DFT results

LDA predicts that FeNiTe₂ [P3̄m1] (under biaxial strain of -4.5% in the (101̄0) plane) has a density of states within about 0.2 eV of the Fermi level of 0.922 states/eV per atom, a mean Fermi velocity of 3.078 10⁵ m/s, an energy relative to the unstrained cell of 51.19 meV/atom and a mean in-plane stress, positive in tension of -11.40 GPa.
PBEsol gives TiCu [P6̄m2] a density of states within about 0.2 eV of the Fermi level of 1.177 states/eV per atom and a mean Fermi velocity of 2.731 10⁵ m/s.
PBE gives ordered Nb₀.₅Ta₀.₅Si [Pmm2] a density of states within about 0.2 eV of the Fermi level of 0.378 states/eV per atom.
r²SCAN+rVV10 predicts that ordered W₀.₅Mo₀.₅PBr [P6̄m2] has a density of states within about 0.2 eV of the Fermi level of 0.925 states/eV per atom.